tetragonal TbAgTe<sub>2</sub> (space group P-42<sub>1</sub>m, #113) was studied in DFT (r2SCAN), where its powder SHG coefficient equals 2.43 pm/V, its largest nonlinear optical coefficient d with fundamental and second harmonic polarised in the same direction equals 3.31 pm/V and its Miller's ratio equals 0.003 pm/V. orthorhombic Zn<sub>3</sub>Ti<sub>2</sub>O<sub>7</sub> (space group Cmc2<sub>1</sub>, #36) was studied in DFT (r2SCAN), where its powder SHG coefficient equals 8.67 pm/V, its largest nonlinear optical coefficient d with fundamental and second harmonic polarised in the same direction equals 14.2 pm/V and its Miller's ratio equals 0.081 pm/V. C4H4Li2O6 (space group C2221) was studied in DFT (r2SCAN), where its powder SHG coefficient equals 0.08 pm/V, its largest nonlinear optical coefficient d with fundamental and second harmonic polarised in the same direction equals 0.11 pm/V and its Miller's ratio equals 0.033 pm/V. Within DFT (r2SCAN), orthorhombic BiO(NO<sub>3</sub>) (space group Aem2, #39) is found to have a powder SHG coefficient of 1.92 pm/V, a largest nonlinear optical coefficient d with fundamental and second harmonic polarised in the same direction of 2.78 pm/V and a Miller's ratio of 0.068 pm/V. Within DFT (r2SCAN), triclinic Lu<sub>4</sub>Zr<sub>3</sub>O<sub>12</sub> (space group P1, #1) is found to have a powder SHG coefficient of 0.80 pm/V, a largest nonlinear optical coefficient d with fundamental and second harmonic polarised in the same direction of 1.30 pm/V and a Miller's ratio of 0.022 pm/V. orthorhombic Ag<sub>2</sub>AsOF<sub>5</sub> (space group Imm2, #44) was studied in DFT (r2SCAN), where its powder SHG coefficient equals 0.88 pm/V, its largest nonlinear optical coefficient d with fundamental and second harmonic polarised in the same direction equals 1.95 pm/V and its Miller's ratio equals 0.339 pm/V. Within DFT (r2SCAN), monoclinic RbHTeOF<sub>4</sub> (space group C2/c, #15) is found to have a powder SHG coefficient of 0.00 pm/V and a largest nonlinear optical coefficient d with fundamental and second harmonic polarised in the same direction of 0.00 pm/V. Within DFT (r2SCAN), In2TeS2 (space group I41md) is found to have a powder SHG coefficient of 5.67 pm/V, a largest nonlinear optical coefficient d with fundamental and second harmonic polarised in the same direction of 11.8 pm/V and a Miller's ratio of 0.061 pm/V. tetragonal Ag<sub>2</sub>WS<sub>4</sub> (space group P-42m, #111) was studied in DFT (r2SCAN), where its powder SHG coefficient equals 3.96 pm/V, its largest nonlinear optical coefficient d with fundamental and second harmonic polarised in the same direction equals 5.41 pm/V and its Miller's ratio equals 0.063 pm/V. Within DFT (r2SCAN), trigonal CaCl<sub>2</sub>·6H<sub>2</sub>O (space group P321, #150) is found to have a powder SHG coefficient of 0.12 pm/V, a largest nonlinear optical coefficient d with fundamental and second harmonic polarised in the same direction of 0.17 pm/V and a Miller's ratio of 0.040 pm/V. orthorhombic SbO(AsO<sub>4</sub>) (space group P2<sub>1</sub>2<sub>1</sub>2<sub>1</sub>, #19) was studied in DFT (r2SCAN), where its powder SHG coefficient equals 0.36 pm/V, its largest nonlinear optical coefficient d with fundamental and second harmonic polarised in the same direction equals 0.49 pm/V and its Miller's ratio equals 0.037 pm/V. tetragonal La<sub>2</sub>MgO<sub>2</sub>Se<sub>2</sub> (space group P-4m2, #115) was studied in DFT (r2SCAN), where its powder SHG coefficient equals 1.36 pm/V, its largest nonlinear optical coefficient d with fundamental and second harmonic polarised in the same direction equals 1.85 pm/V and its Miller's ratio equals 0.018 pm/V.